First-principles data

r²SCAN gives B on C's site next to interstitial F in 4H-SiC (space group P63mc) (4H polytype, charge +2, on the C site with 4 Si at 1.89 Å, atom: Si with 3 C at 1.82 to 1.83 Å and 1 F at 1.85 Å, 1.9 Å from the defect) a Bader charge of Si (ground state) of 2.76 e and a change in the Bader charge of Si (from the perfect crystal) of 0.03 e.